Calculations on an O atom (bonded to 2 Ga and 1 Zn; 3.06 Å from the defect) at interstitial H (charge -1; as H on metal; nearest metals Ga at 1.7 Å, Zn at 1.7 Å, Ga at 3.0 Å, In at 3.3 Å and Ga at 3.4 Å) in amorphous InGaZnO4 with HSE06 on r²SCAN geometries (remark: such values missed their lab check; a learned potential made the glass; the structure isn't a minimum in HSE06; usually not the lowest form at this charge; the sign means little, as η is near 1) yield a quadrupole coupling C_Q of ¹⁷O of 3.43 MHz.
Calculations on an O atom (bonded to 3 Ga at 1.84 to 1.87 Å) in amorphous Ga-Zn-O with Ga:Zn = 2:1 (pristine, quenched model 1) with r²SCAN with semicore states (remark: such values missed their lab check; a learned potential made the glass) yield a quadrupole coupling C_Q of ¹⁷O of 5.89 MHz.